{"formula": "Sb2F7", "sg": "P2_1/m, no. 11", "xc": "evGW0 from r²SCAN", "evGW0 direct band gap [eV]": 7.83}